Computed values

The (10-10) surface of Pt2Te [P63/mmc] (13.5 Å film) was studied in r²SCAN+SOC, where its work function φ equals 4.88 eV. A neutral K vacancy defect (site 1 of 2) in K<sub>2</sub>PbHfSe<sub>4</sub> [P2/m, No. 10] (simulation box of 32 atoms) was studied in r2SCAN meta-GGA, where its mean outward displacement of first-shell atoms from the defect site equals 0.028 angstrom and its largest displacement of a host atom equals 0.164 angstrom. Li substituting for Ni in HfNi4Au [F-43m] (1 in 16) was studied in DFT (PBEsol), where its ΔE<sub>sub</sub> equals 0.52 eV. La<sub>2</sub>Pd<sub>6</sub>B(0001) surface [R-3m, No. 166] (film thickness 5.1 Å) was studied in DFT (PBEsol), where its γ<sub>surf</sub> equals 1.04 J/m2.